bare (112̄0) face of 4H-SiC, in-plane supercell area: 1.07 nm2 / HSE06//r2SCAN+rVV10 / valence-band maximum (VBM) of the upper half-slab on the absolute vacuum scale -5.95 eV / lowest unoccupied state in the upper half of the slab, referenced to the vacuum level -4.39 eV
Si(100)(2×1)-Br (one Br atop each dimer atom) with 6.8 F per nm² substituted for Br, in-plane supercell area: 1.18 nm2 / HSE06//r2SCAN+rVV10 (remark: r2SCAN+rVV10 missed its lab check on level shifts) / valence-band maximum (VBM) of the upper half-slab on the absolute vacuum scale -7.08 eV / lowest unoccupied state in the upper half of the slab, referenced to the vacuum level -5.41 eV
initially clean GaAs(110) with 8.9 adsorbed HBr molecules per nm², in-plane supercell area: 1.35 nm2 / HSE06//r2SCAN+rVV10 (remark: a rebuilt layer, which a real surface needn't reach; r2SCAN+rVV10 missed its lab check on level shifts) / valence-band maximum (VBM) of the upper half-slab on the absolute vacuum scale -5.66 eV / lowest unoccupied state in the upper half of the slab, referenced to the vacuum level -3.70 eV
initially bare wurtzite ZnO(101̄0) after O → 2 Br substitution of 1.5 O per nm², in-plane supercell area: 1.34 nm2 / HSE06//r2SCAN+rVV10 (remark: a rebuilt layer, which a real surface needn't reach) / valence-band maximum (VBM) of the upper half-slab on the absolute vacuum scale -6.95 eV / lowest unoccupied state in the upper half of the slab, referenced to the vacuum level -4.22 eV
initially bare rutile TiO2(110), after replacing 0.9 O per nm² by S, 1.15 nm² cell / HSE06//r2SCAN+rVV10 (remark: sensitive to the slab's thickness) / valence-band maximum (VBM) of the upper half-slab on the absolute vacuum scale -7.37 eV / lowest unoccupied state in the upper half of the slab, referenced to the vacuum level -5.03 eV